With RPBE on r²SCAN+rVV10 geometries, we obtain for one Sb atom on free-standing nanoporous graphene with a pore made by removing one carbon hexagon, its 6 rim atoms replaced by N (remark: the same calculation in r2SCAN+rVV10 missed its lab check) a binding energy at the most stable site, relative to the free atom (positive = bound) of 3.14 eV and an energy at the most stable site relative to an adatom on the pristine sheet of -3.22 eV.
With rev-vdW-DF2, we obtain for the reaction Mo(NH2)F5* + H* → Mo(NH2)F4* + HF* on Mo/N-terminated β-Mo2N(001) (remark: this method puts whole depositions too far uphill) a reaction energy with each species adsorbed separately of -0.81 eV.
Calculations on acetic acid adsorbed on TiN(111), with a full layer of NH in the places of the next N (intact molecule, surface coverage 1.08 nm^-2) with r²SCAN+rVV10 (remark: an idealized termination) yield a surface distortion energy of 0.14 eV, a ΔE_def of the adsorbate of 0.04 eV, a ΔE_int of the deformed adsorbate and slab of -0.75 eV and a nonlocal vdW term of the adsorption energy of -0.21 eV.
Calculations on a Co dopant on an In site in indium gallium zinc oxide (R3m) (ordered structure, neutral defects, concentration 1 × 10²⁰ cm⁻³, directionally averaged) with PBEsol (partly with r²SCAN force constants) + T-matrix and Boltzmann transport (remark: the same calculation in r2SCAN missed its lab check; the real, disordered material conducts heat much less well; probably a little high, from the phonon mesh) yield a relative reduction in κph (300 K) of 7.5 % and a thermal resistivity increment ΔW (300 K) of 3.5 m K/kW.
With DFT-PBEsol, we obtain for Al-substituted rutile TiO2 (16-f.u. supercell, 2 Al_Ti, 1 oxygen vacancy) (lowest arrangement found, (110) film at -1% biaxial strain, space group Fmm2, the ideal rutile cell's axes a ≤ b) (remark: the same calculation in PBEsol on the r2SCAN+rVV10 structure missed its lab check; the rutile cell can't hold a distortion that may lower it; for one orientation of the dopants) a clamped-ion permittivity ε∞,a of 6.08, a bb component of the electronic dielectric tensor of 6.08 and an optical dielectric constant along the c axis of 7.53.
With transition-state theory with Eckart tunneling on CCSD(T)//ωB97X-D3(BJ), we obtain for the gas-phase reaction H2O + cyclo[OSiH2OSiH2OSiH2] → HOSiH2OSiH2OSiH2OH (second reactant: a molecular model of a siloxane ring of three Si; surface modeled: silica) (remark: not checked against measurements) a log₁₀ of the second-order rate constant (cm³ molecule⁻¹ s⁻¹) in the infinite-pressure limit at 100 °C of -28.9, a log₁₀ of the second-order rate constant (cm³ molecule⁻¹ s⁻¹) in the infinite-pressure limit at 200 °C of -25.5, a log₁₀ of the second-order rate constant (cm³ molecule⁻¹ s⁻¹) in the infinite-pressure limit at 300 °C of -23.2 and a log₁₀ of the second-order rate constant (cm³ molecule⁻¹ s⁻¹) in the infinite-pressure limit at 400 °C of -21.6.
Calculations on the surface reaction C2H5_ads → CH3_ads + CH2_ads on TaSi2(10-12), Si termination with harmonic transition-state theory on optB88-vdW//rev-vdW-DF2 (remark: the same calculation in rev-vdW-DF2 missed its lab check on barriers) yield a log10(k1/s⁻¹), forward step, T = 200 °C of -5.9, a log10(k1/s⁻¹), forward step, T = 300 °C of -2.6 and a log10(k1/s⁻¹), forward step, T = 400 °C of -0.2.
Calculations on substitutional Tl in silicon-I (spin-polarized, total moment 1 μB at charge state 0 and 0 μB at charge state -1) with DD-r²SCAN + one-dimensional multiphonon theory with HSE06 coupling (remark: from an extrapolated curve; other routes probably dominate; near or past the s-wave limit, so it only shows fast capture; such values missed their lab check badly, and real capture can be far faster) yield a σp(T = 300 K) for direct multiphonon capture of a hole at a defect of charge -1 of 7.8e-15 cm².